Simulation summary

crystal	theory	result
Sb substituting for one Mo atom at a depth of 5.2 Å in Mo(111)	rev-vdW-DF2	z(Sb) − z(top atoms of clean surface) -5.10 Å; deviation of the antimony atom from the regular lattice position 0.10 Å; shortest Sb–Mo distance 2.74 Å; AIM atomic charge q_Sb -0.35 e; max. host atom displacement 0.13 Å
single Sb-for-Al substitution 4.2 Å under the mixed Al–Ru termination of RuAl(110)	rev-vdW-DF2	z(Sb) − z(top atoms of clean surface) -4.20 Å; deviation of the antimony atom from the regular lattice position 0.02 Å; shortest Sb–Ru distance 2.61 Å; shortest Sb–Al distance 3.04 Å; AIM atomic charge q_Sb 0.48 e; max. host atom displacement 0.09 Å